one Co atom on free-standing monolayer 1H-WS2 with two S vacancies, one in each face and as close as they can be, where it lands, in a periodic sheet of 79 atoms by HSE06+rVV10 on r2SCAN+rVV10 geometries → absolute HOMO level on the vacuum scale, atom side -5.60 eV, LUMO energy relative to the vacuum level on the atom's side -4.14 eV
gas-phase dissociation GaMe(OMe)2 → GaMe(OMe) + OCH3 by ωB97M-V//ωB97X-D3(BJ) (remark: not checked against measurements) → bond dissociation energy (BDE) at 0 K 3.80 eV
OH-terminated α-quartz SiO2(0001) with 9.7 geminal OH groups per nm², ordered monolayer of the silanetriol C11H26O4Si (O-H* + R-Si(OH)3 → O-Si(OH)2R* + H2O, R = 11-hydroxyundecyl), 3.25 molecules per nm², 2 per cell by optB88-vdW on rev-vdW-DF2 geometries (remark: this kind of calculation missed its lab check; such changes were mostly too negative; the silanes aren't cross-linked; includes a rearrangement of the surface) → work function shift relative to the uncoated surface, from the vacuum potential step in the absence of band bending -0.45 eV
one Ti atom filling a single Sc vacancy 2.6 Å beneath the Al/Sc-terminated (111) facet of Al3Sc by rev-vdW-DF2 (remark: this method missed its lab check on pure metals) → substitution energy of Ti for Sc relative to bulk Ti and bulk Sc 0.28 eV, segregation energy ΔE_seg referenced to a like site 4.9 Å beneath the surface (negative values favour this site) -0.05 eV
InGaZnO4 in a low-density amorphous state at 5.53 g/cm³, O atom (bonded to 2 Ga and 1 Zn; 3.08 Å from the defect) at an O vacancy holding two H (charge 0; as two H on metals; the missing O was bonded to 1 In, 1 Ga and 1 Zn; nearest metals Zn at 2.6 Å, In at 2.6 Å, Ga at 2.7 Å, Zn at 2.9 Å and Zn at 3.2 Å) by LAK on r2SCAN geometries (remark: such values missed their lab check; a learned potential made the glass) → ¹⁷O quadrupole coupling C_Q (eQV_zz/h) 4.85 MHz
4H-carborundum (P6_3mc, #186), W_i center, net spin 1 μB at charge +1 and 0 μB at charge 0 by DD-r2SCAN (remark: such barriers missed their lab check, and real ones can be far lower) → electron capture barrier Eb (classical, CCD, initial charge state q = +1) 0.90 eV, Marcus barrier for conduction-band electron capture by the +1 charge state 0.48 eV, Marcus hole-capture barrier, q = 0 1.66 eV
AlH(CH3)* → Al(CH3)* + H* on the Al-terminated Al3Ti(110) surface by harmonic transition-state theory on optB88-vdW//rev-vdW-DF2 (remark: the same calculation in rev-vdW-DF2 missed its lab check on barriers) → log₁₀ of the forward rate constant kf (s⁻¹) at 200 °C 10.2, log₁₀ of the forward rate constant kf (s⁻¹) at 300 °C 10.8, log₁₀ of the forward rate constant kf (s⁻¹) at 400 °C 11.2, log₁₀(k_−1/s⁻¹), reverse step, per site with θ = 1 for each reacting adsorbate, T = 300 °C 11.0
amorphous GaZnO_x (Ga/Zn = 1/5), Zn atom (bonded to 4 O at 1.92 to 2.05 Å), defect-free, quenched sample 2 by LAK on r2SCAN geometries (remark: such values missed their lab check; a learned potential made the glass) → ⁶⁷Zn quadrupolar coupling constant C_Q 22.8 MHz